Compound & Space group & Functional & CIE 1976 lightness & a* (CIELAB colour) & CIELAB yellow-blue coordinate b* & Colour coordinate C* (CIELAB) \\
\hline
Nb2Ru2Zn & Cmcm & r2SCAN & 81 & 0.00 & -3 & 3 \\